Within r2SCAN, vacancy-compensated Sc-doped Pca2₁ HfO2, Sc on 12.5% of cation sites and vacancies on 3.12% of O sites ((001) thin film under 0% biaxial strain, one quasirandom Hf28Sc4O62 supercell) (remark: not checked against measurements) is found to have a calculated band gap (counting any defect levels) of 4.39 eV.
An O atom (bonded to 2 Ga and 2 Zn; 3.40 Å from the defect) at interstitial H (charge -1; as a hydroxyl; nearest metals Zn at 2.4 Å, Ga at 2.5 Å, Ga at 2.6 Å, Zn at 2.7 Å and Ga at 3.0 Å) in amorphous Ga-Zn-O with Ga:Zn = 1:1 was studied in LAK on r2SCAN geometries (remark: such values missed their lab check; a learned potential made the glass; metals trap two of the electrons; includes a lasting rearrangement of the glass), where its quadrupole coupling C_Q of ¹⁷O equals 2.11 MHz.
An O atom (bonded to 1 In and 2 Ga; 2.69 Å from the defect) at an O vacancy with one H 2.0 Å away (charge -1; as H on metal; the missing O was bonded to 1 In and 2 Ga; the metals nearest to the vacant site are Ga at 1.5 Å, In at 1.6 Å, Ga at 2.3 Å, Ga at 3.3 Å and Zn at 3.6 Å) in amorphous multicomponent oxide with In, Ga and Zn cations in a mole ratio of 1:4:1 was studied in r2SCAN (remark: not checked against measurements; a learned potential made the glass; metals trap two of the electrons, and in HSE06 such forms are almost never as stable as charge +1; without the cell's charged background, about 0.2 eV higher per unit of positive charge; with the core hole its sign may differ), where its initial-state O 1s binding-energy shift (relative to its element's mean in the defect-free film) equals 0.17 eV and its initial-state O 1s binding-energy shift (relative to the same atom without the defect) equals -0.08 eV.
Ca on In's site in bixbyite In2O3 [Ia-3] (on the In site with 6 O neighbours at a mean 2.18 Å, net spin 1 μB at charge 0 and 0 μB at charge -1) was studied in DD-r2SCAN (remark: the same atoms are lower as another defect; from an extrapolated curve; such barriers missed their lab check, and real ones can be far lower), where its Marcus capture barrier (electron capture at charge 0) equals 0.31 eV.
Within rev-vdW-DF2, SiH3SiHSiH3 adsorbed on Si-terminated MnP-type RhSi(011) (axes b < a < c) precovered with 4.4 PF3 per nm² (1.58 nm² cell) (remark: this method missed its lab check on clean surfaces; an adsorbed state may be short-lived) is found to have a formation energy (against SiH4(g) and H2(g)) of 0.20 eV.
Within r2SCAN+rVV10, the etch step (*Ge)2(*GeH)SiH + HCl(g) → (*Ge)(*GeH)SiHCl + *GeH (HCl breaking the Si-Ge back bond) on Si0.5Ge0.5(100)(2×1) with two H per dimer (one on each atom) (Si site with initial bond lengths Si-H 1.49 Å and Si-Ge 2.38, 2.39, 2.45 Å, breaking the 2.38 Å bond, 1.22 nm² cell) (remark: one random arrangement of the alloy) is found to have a change in the cell's outward dipole (at the transition state, from the surface before the step) of -0.28 e Å, a Hirshfeld charge of the reacting Ge atom (at the transition state) of 0.08 e, a Hirshfeld charge of the reacting Si atom (at the transition state) of 0.15 e, a Hirshfeld charge of the reacting Cl atom (at the transition state) of -0.26 e, a Hirshfeld charge of the reacting H atom (at the transition state) of -0.04 e and a change in the cell's outward dipole (with the products adsorbed, from the surface before the step) of -0.15 e Å.
The reaction La(NH2)* + F* + NH3(g) → La(NH2)2* + HF(g) at a top La atom (originally bonded to 9 F) on (0001)-oriented LaF3 surface (1.33 nm² slab cell) was studied in rev-vdW-DF2//r2SCAN+rVV10 (remark: not checked against measurements; a state may be metastable), where its reaction energy of the ligand's uptake equals 1.63 eV.
A lutetium–lutetium defect pair (Lu_Hf–Lu_Hf) in baddeleyite-type hafnium(IV) oxide (spin state with total moment 1 μB for defect charge +1 and 0 μB for defect charge 0) was studied in r2SCAN (remark: one charge would lose its carrier to a band; such energies were too low in their lab check), where its vertical emission energy if radiative (electron capture at charge +1) equals 3.83 eV.
Within binary-encounter-Bethe (BEB) theory on G0W0 levels//ωB97X-D3(BJ), gaseous WHF3 (name: trifluorohydridotungsten) (remark: not checked against measurements) is found to have a peak total electron-impact ionization cross section of 8.83 Å² and an electron energy at the peak of the ionization cross section of 98 eV.
the sublimation Al3(CH2SiMe3)6H3(s) → Al3(CH2SiMe3)6H3(g) (CH2SiMe3 has SMILES C[Si](C)(C)[CH2-]) (molecular crystal, space group P21/c, 4 formula units per primitive cell, an ordered model of a disordered crystal) was studied in rev-vdW-DF2 (remark: this method missed its lab check on differences between like compounds; this functional's sublimation energies depend on the pseudopotentials), where its static sublimation energy (no vibrations) equals 170.8 kJ/mol, its sublimation enthalpy at 298 K (estimated as the static energy minus 2RT) equals 165.8 kJ/mol, its energy to separate the crystal into unrelaxed molecules equals 185.3 kJ/mol and its energy change of a free molecule on relaxing from its shape in the crystal equals -14.5 kJ/mol.
Within r2SCAN on HSE06 geometries, Sn on Ga's site next to interstitial H in wurtzite GaN [P63mc] (charge +1, spin 1/2, about Cs symmetry, nucleus: Sn with 3 N at 2.07 to 2.08 Å, part of the defect and with the most spin) (remark: this charge is never the stable one; the isotropic part lacks core polarization) is found to have an isotropic ¹¹⁹Sn hyperfine coupling a of -11559 MHz and an axial ¹¹⁹Sn hyperfine coupling b (A∥ = a + 2b) of -285 MHz.
The O atom (of those within 4 Å) whose 1s level changes most at an O vacancy (charge +2) in amorphous In-Zn-O with In:Zn = 1:1 was studied in r2SCAN (remark: such values missed their lab check; a learned potential made the glass; some sites aren't minima in HSE06; some sites include a lasting rearrangement of the glass), where its size of the quadrupole coupling C_Q of ¹⁷O (mean over the 8 sites where it's bonded to 3 In and 1 Zn) equals 2.41 MHz and its size of the quadrupole coupling C_Q of ¹⁷O (mean over the 6 sites where it's bonded to 1 In and 3 Zn) equals 2.78 MHz.
Within rev-vdW-DF2, a parallel bilayer of GaSe-type InS on SnSe2 in AbC CaaC stacking (stacking written from the bottom layer up, anion sites capitalized, lattice mismatch fully accommodated by strain) (remark: not checked against measurements; sensitive to the choice of valence shells) is found to have an energy relative to AbC AbbA stacking of 88.30 meV per unit cell and an interlayer spacing between the facing atomic planes of 3.723 Å.
Within DD-RSH-CAM, gold in an interstitial position in YAG (yttrium aluminium garnet) [Ia-3d, No. 230] (remark: a lower state may be missing; spin-orbit coupling matters here, and is left out; less sure for a partly filled d or f shell; an unsure finite-size correction; the carriers may be the host's own; a charge may not be stable; the host's gap may be too wide; this method missed its lab check) is found to have a transition level above valence band (+5/+4) of 0.60 eV and a transition level below conduction band (+5/+4) of 7.48 eV.
Tellurium on the selenium site in zinc-blende ZnSe [F-43m, No. 216] was studied in r2SCAN with HSE06 band edges, where its only stable charge equals 0.00 e.
The reaction SiH3* → SiH2* + H* (decomposition of an adsorbed fragment; the group's H moves to a surface N atom that is two bonds from its site, and its Si atom bonds to a surface In atom that is three or more bonds from its site) at two bonded surface atoms (In-H and N-SiH3) on otherwise bare InN(10-10) (in-plane supercell area 1.61 nm²) was studied in RPBE//r2SCAN+rVV10 (remark: r2SCAN+rVV10 missed its lab check on barriers), where its activation barrier equals 1.12 eV.
The reaction Ge-Se + H2O → Ge-OH + H-Se of one molecule with one Ge-Se bond in GeSe2 in non-crystalline form (activated complex for one scissile bond (2.34 Å, chosen for a low TS), attacked Ge center bound to 4 Se, leaving-group Se to 2 Ge at 103° to the scissile bond) was studied in r2SCAN+rVV10 (remark: a learned potential made the glass; the highest of 2 saddles), where its Bader charge of the attacked Ge equals 1.27 e, its Bader charge of the leaving Se equals -0.66 e, its Bader charge of the molecule's O equals -1.27 e and its Bader charge of the transferred H equals 0.62 e.
The reaction H(g) + Cl* → HCl(g) (abstraction by a radical) at a surface Sn atom next to Ge on Cl-covered Ge(001)-2×1 (in-plane supercell area 2.56 nm²) was studied in rev-vdW-DF2//r2SCAN+rVV10 (remark: not checked against measurements), where its adsorption energy before reaction (negative if bound) equals -0.07 eV, its reaction energy (from the separated reactants to the separated products) equals -1.35 eV, its reaction energy (from the separated reactants to the adsorbed products, before desorption) equals -1.65 eV and its desorption energy of the gaseous product equals 0.29 eV.
A silicon–lithium defect pair (Si_Ga–Li_Ga) in monoclinic gallium sesquioxide (charge -1, at a 4-fold site of Ga and a 6-fold site of Ga, C1 symmetry, local vibrational mode: the 2nd highest of 4, mainly a stretch of O-Si) was studied in r2SCAN, where its share of the mode's kinetic energy (on an O 1.66 Å from the defect's Si) equals 0.39, its share of the mode's kinetic energy (on the defect's Si) equals 0.34 and its share of the mode's kinetic energy (on an O 1.67 Å from the defect's Si) equals 0.09.
A fluorine–niobium defect pair (F_i–Nb_Zr) in monoclinic zirconium(IV) oxide [P21/c, No. 14] (charge +1, spin 1/2, about C1 symmetry, nucleus: Zr with 7 O at 2.05 to 2.28 Å, 4.27 Å from the atom with the most spin) was studied in r2SCAN on HSE06 geometries (remark: a lower, rearranged state exists; the isotropic part is numerically unsure by about 3 MHz; the isotropic part lacks core polarization; in a test radical the isotropic part was over 25% off the all-electron value), where its isotropic ⁹¹Zr hyperfine coupling a equals -9.20 MHz.
Within r2SCAN-D4/SMD//B3LYP-D4, the aqueous oxidation of the Si-Si bond of SiF3-SiH2BH3⁻ (a cluster model of boron-doped silicon) by peracetic acid (multistep oxidation in 1 M etchant with 3 extra explicit solvent waters) (remark: this method missed its lab check; in ωB97M-V/SMD it lies below a neighboring minimum, so is no barrier from that side) is found to have a Gibbs energy of the first transition state relative to the separated reactants (Si-O forms and H transfer, 25 °C) of 34.8 kJ/mol.
Within LAK on r2SCAN geometries, an In atom (bonded to 5 O; 3.88 Å from the defect) at an O vacancy holding two H (charge 0; as two H on metals; the missing O was bonded to 3 Ga; nearest metals Ga at 2.0 Å, Ga at 2.1 Å, Ga at 2.5 Å, Ga at 3.4 Å and In at 3.5 Å) in amorphous In-Ga oxide (In:Ga = 1:5) (remark: such values missed their lab check, which had only other elements; a learned potential made the glass) is found to have a quadrupole coupling C_Q of ¹¹⁵In of -297 MHz.
Within DD-RSH-CAM, beryllium on the dysprosium site in bixbyite dysprosium sesquioxide (8a site, CN = 6 (O), d_avg = 2.28 Å) (remark: this method missed its lab check on levels) is found to have an emission width at 300 K (electron capture at charge 0) of 0.68 eV.
Within r2SCAN+rVV10, a gain peak (mostly the antisymmetric deformation of CH3 bonded to N) in the infrared difference spectrum (after less before, reacting groups only, field normal to the surface, 20 cm-1 line width) of the step NMe2* → MeN=CH2* + H* (earlier: NMe2 is adsorbed alone) on pristine Ru(0001) (1.0 nm² per periodic cell) (remark: not checked against measurements; the product may have lower forms) is found to have an infrared intensity gained (per cell, as that of one line of the same height) of 2.9 km/mol.